Relaxed structures from a DFT study of InAs (F-43m); in compression along [100]

They can include metastable forms, forms that only their symmetry keeps from distorting, and reference structures, such as a clean host or a free molecule. Many lattices were held, and may come from another functional.

The crystal (InAs), relaxed in r2SCAN with its compressive strain held at 0.8% and its other strains free:
{"group": "I-4m2", "cell": {"a": 4.333, "c": 6.061}, "sites": [["As", "2d", 0, 0.5, 0.75], ["In", "2a", 0, 0, 0]]}

The crystal (InAs), relaxed in r2SCAN with its compressive strain held at 2% and its other strains free:
{"group": "I-4m2", "cell": {"a": 4.351, "c": 5.988}, "sites": [["As", "2d", 0, 0.5, 0.75], ["In", "2a", 0, 0, 0]]}

The crystal (InAs), relaxed in r2SCAN with its compressive strain held at 4% and its other strains free:
{"group": "I-4m2", "cell": {"a": 4.384, "c": 5.866}, "sites": [["As", "2d", 0, 0.5, 0.75], ["In", "2a", 0, 0, 0]]}

The crystal (InAs), relaxed in r2SCAN with its compressive strain held at 6% and its other strains free:
{"group": "I-4m2", "cell": {"a": 4.418, "c": 5.743}, "sites": [["As", "2d", 0, 0.5, 0.75], ["In", "2a", 0, 0, 0]]}

The crystal (InAs), relaxed in r2SCAN with its compressive strain held at 8% and its other strains free:
{"group": "I-4m2", "cell": {"a": 4.454, "c": 5.621}, "sites": [["As", "2d", 0, 0.5, 0.75], ["In", "2a", 0, 0, 0]]}

The crystal (InAs), relaxed in r2SCAN with its compressive strain held at 10% and its other strains free:
{"group": "I-4m2", "cell": {"a": 4.489, "c": 5.499}, "sites": [["As", "2d", 0, 0.5, 0.75], ["In", "2a", 0, 0, 0]]}

The crystal (InAs), relaxed in r2SCAN with its compressive strain held at 12% and its other strains free:
{"group": "I-4m2", "cell": {"a": 4.527, "c": 5.377}, "sites": [["As", "2d", 0, 0.5, 0.75], ["In", "2a", 0, 0, 0]]}

The crystal (InAs), relaxed in r2SCAN with its compressive strain held at 14% and its other strains free:
{"group": "I-4m2", "cell": {"a": 4.564, "c": 5.255}, "sites": [["As", "2d", 0, 0.5, 0.75], ["In", "2a", 0, 0, 0]]}

The crystal (InAs), relaxed in r2SCAN with its compressive strain held at 16% and its other strains free:
{"group": "I-4m2", "cell": {"a": 4.602, "c": 5.132}, "sites": [["As", "2d", 0, 0.5, 0.75], ["In", "2a", 0, 0, 0]]}

The crystal (InAs), relaxed in r2SCAN with its compressive strain held at 18% and its other strains free:
{"group": "I-4m2", "cell": {"a": 4.64, "c": 5.01}, "sites": [["As", "2d", 0, 0.5, 0.75], ["In", "2a", 0, 0, 0]]}

The crystal (InAs), relaxed in r2SCAN with its compressive strain held at 20% and its other strains free:
{"group": "I-4m2", "cell": {"a": 4.678, "c": 4.888}, "sites": [["As", "2d", 0, 0.5, 0.75], ["In", "2a", 0, 0, 0]]}

The crystal (InAs), relaxed in r2SCAN with its compressive strain held at 22% and its other strains free:
{"group": "I-4m2", "cell": {"a": 4.717, "c": 4.766}, "sites": [["As", "2d", 0, 0.5, 0.75], ["In", "2a", 0, 0, 0]]}

The crystal (InAs), relaxed in r2SCAN with its compressive strain held at 24% and its other strains free:
{"group": "I-4m2", "cell": {"a": 4.756, "c": 4.644}, "sites": [["As", "2d", 0, 0.5, 0.75], ["In", "2a", 0, 0, 0]]}

The crystal (InAs), relaxed in r2SCAN with its compressive strain held at 26% and its other strains free:
{"group": "I-4m2", "cell": {"a": 4.795, "c": 4.521}, "sites": [["As", "2d", 0, 0.5, 0.75], ["In", "2a", 0, 0, 0]]}

The crystal (InAs), relaxed in r2SCAN with its compressive strain held at 28% and its other strains free:
{"group": "I-4m2", "cell": {"a": 4.834, "c": 4.399}, "sites": [["As", "2d", 0, 0.5, 0.75], ["In", "2a", 0, 0, 0]]}

The crystal (InAs), relaxed in r2SCAN with its compressive strain held at 30% and its other strains free:
{"group": "I-4m2", "cell": {"a": 4.874, "c": 4.277}, "sites": [["As", "2d", 0, 0.5, 0.75], ["In", "2a", 0, 0, 0]]}

The crystal (InAs), relaxed in PBEsol with its compressive strain held at 0.8% and its other strains free:
{"group": "I-4m2", "cell": {"a": 4.317, "c": 6.038}, "sites": [["As", "2d", 0, 0.5, 0.75], ["In", "2a", 0, 0, 0]]}

The crystal (InAs), relaxed in PBEsol with its compressive strain held at 2% and its other strains free:
{"group": "I-4m2", "cell": {"a": 4.336, "c": 5.965}, "sites": [["As", "2d", 0, 0.5, 0.75], ["In", "2a", 0, 0, 0]]}

The crystal (InAs), relaxed in PBEsol with its compressive strain held at 4% and its other strains free:
{"group": "I-4m2", "cell": {"a": 4.369, "c": 5.843}, "sites": [["As", "2d", 0, 0.5, 0.75], ["In", "2a", 0, 0, 0]]}

The crystal (InAs), relaxed in PBEsol with its compressive strain held at 6% and its other strains free:
{"group": "I-4m2", "cell": {"a": 4.403, "c": 5.721}, "sites": [["As", "2d", 0, 0.5, 0.75], ["In", "2a", 0, 0, 0]]}

The crystal (InAs), relaxed in PBEsol with its compressive strain held at 8% and its other strains free:
{"group": "I-4m2", "cell": {"a": 4.439, "c": 5.6}, "sites": [["As", "2d", 0, 0.5, 0.75], ["In", "2a", 0, 0, 0]]}

The crystal (InAs), relaxed in PBEsol with its compressive strain held at 10% and its other strains free:
{"group": "I-4m2", "cell": {"a": 4.476, "c": 5.478}, "sites": [["As", "2d", 0, 0.5, 0.75], ["In", "2a", 0, 0, 0]]}

The crystal (InAs), relaxed in PBEsol with its compressive strain held at 12% and its other strains free:
{"group": "I-4m2", "cell": {"a": 4.513, "c": 5.356}, "sites": [["As", "2d", 0, 0.5, 0.75], ["In", "2a", 0, 0, 0]]}

The crystal (InAs), relaxed in PBEsol with its compressive strain held at 14% and its other strains free:
{"group": "I-4m2", "cell": {"a": 4.549, "c": 5.234}, "sites": [["As", "2d", 0, 0.5, 0.75], ["In", "2a", 0, 0, 0]]}

The crystal (InAs), relaxed in PBEsol with its compressive strain held at 16% and its other strains free:
{"group": "I-4m2", "cell": {"a": 4.588, "c": 5.113}, "sites": [["As", "2d", 0, 0.5, 0.75], ["In", "2a", 0, 0, 0]]}

The crystal (InAs), relaxed in PBEsol with its compressive strain held at 18% and its other strains free:
{"group": "I-4m2", "cell": {"a": 4.627, "c": 4.991}, "sites": [["As", "2d", 0, 0.5, 0.75], ["In", "2a", 0, 0, 0]]}

The crystal (InAs), relaxed in PBEsol with its compressive strain held at 22% and its other strains free:
{"group": "I-4m2", "cell": {"a": 4.705, "c": 4.747}, "sites": [["As", "2d", 0, 0.5, 0.75], ["In", "2a", 0, 0, 0]]}

The crystal (InAs), relaxed in PBEsol with its compressive strain held at 24% and its other strains free:
{"group": "I-4m2", "cell": {"a": 4.744, "c": 4.626}, "sites": [["As", "2d", 0, 0.5, 0.75], ["In", "2a", 0, 0, 0]]}

The crystal (InAs), relaxed in PBEsol with its compressive strain held at 20% and its other strains free:
{"group": "I-4m2", "cell": {"a": 4.665, "c": 4.869}, "sites": [["As", "2d", 0, 0.5, 0.75], ["In", "2a", 0, 0, 0]]}

The crystal (InAs), relaxed in RPBE with its compressive strain held at 0.8% and its other strains free:
{"group": "I-4m2", "cell": {"a": 4.435, "c": 6.205}, "sites": [["As", "2d", 0, 0.5, 0.75], ["In", "2a", 0, 0, 0]]}

The crystal (InAs), relaxed in RPBE with its compressive strain held at 2% and its other strains free:
{"group": "I-4m2", "cell": {"a": 4.453, "c": 6.13}, "sites": [["As", "2d", 0, 0.5, 0.75], ["In", "2a", 0, 0, 0]]}

The crystal (InAs), relaxed in RPBE with its compressive strain held at 4% and its other strains free:
{"group": "I-4m2", "cell": {"a": 4.486, "c": 6.005}, "sites": [["As", "2d", 0, 0.5, 0.75], ["In", "2a", 0, 0, 0]]}

The crystal (InAs), relaxed in RPBE with its compressive strain held at 6% and its other strains free:
{"group": "I-4m2", "cell": {"a": 4.518, "c": 5.88}, "sites": [["As", "2d", 0, 0.5, 0.75], ["In", "2a", 0, 0, 0]]}

The crystal (InAs), relaxed in RPBE with its compressive strain held at 8% and its other strains free:
{"group": "I-4m2", "cell": {"a": 4.553, "c": 5.755}, "sites": [["As", "2d", 0, 0.5, 0.75], ["In", "2a", 0, 0, 0]]}

The crystal (InAs), relaxed in RPBE with its compressive strain held at 10% and its other strains free:
{"group": "I-4m2", "cell": {"a": 4.589, "c": 5.63}, "sites": [["As", "2d", 0, 0.5, 0.75], ["In", "2a", 0, 0, 0]]}

The crystal (InAs), relaxed in RPBE with its compressive strain held at 12% and its other strains free:
{"group": "I-4m2", "cell": {"a": 4.626, "c": 5.504}, "sites": [["As", "2d", 0, 0.5, 0.75], ["In", "2a", 0, 0, 0]]}

The crystal (InAs), relaxed in RPBE with its compressive strain held at 14% and its other strains free:
{"group": "I-4m2", "cell": {"a": 4.664, "c": 5.379}, "sites": [["As", "2d", 0, 0.5, 0.75], ["In", "2a", 0, 0, 0]]}

The crystal (InAs), relaxed in RPBE with its compressive strain held at 16% and its other strains free:
{"group": "I-4m2", "cell": {"a": 4.702, "c": 5.254}, "sites": [["As", "2d", 0, 0.5, 0.75], ["In", "2a", 0, 0, 0]]}

The crystal (InAs), relaxed in RPBE with its compressive strain held at 18% and its other strains free:
{"group": "I-4m2", "cell": {"a": 4.742, "c": 5.129}, "sites": [["As", "2d", 0, 0.5, 0.75], ["In", "2a", 0, 0, 0]]}

The crystal (InAs), relaxed in RPBE with its compressive strain held at 20% and its other strains free:
{"group": "I-4m2", "cell": {"a": 4.781, "c": 5.004}, "sites": [["As", "2d", 0, 0.5, 0.75], ["In", "2a", 0, 0, 0]]}

The crystal (InAs), relaxed in RPBE with its compressive strain held at 24% and its other strains free:
{"group": "I-4m2", "cell": {"a": 4.861, "c": 4.754}, "sites": [["As", "2d", 0, 0.5, 0.75], ["In", "2a", 0, 0, 0]]}

The crystal (InAs), relaxed in RPBE with its compressive strain held at 26% and its other strains free:
{"group": "I-4m2", "cell": {"a": 4.901, "c": 4.629}, "sites": [["As", "2d", 0, 0.5, 0.75], ["In", "2a", 0, 0, 0]]}

The crystal (InAs), relaxed in RPBE with its compressive strain held at 28% and its other strains free:
{"group": "I-4m2", "cell": {"a": 4.941, "c": 4.504}, "sites": [["As", "2d", 0, 0.5, 0.75], ["In", "2a", 0, 0, 0]]}

The crystal (InAs), relaxed in RPBE with its compressive strain held at 22% and its other strains free:
{"group": "I-4m2", "cell": {"a": 4.82, "c": 4.879}, "sites": [["As", "2d", 0, 0.5, 0.75], ["In", "2a", 0, 0, 0]]}
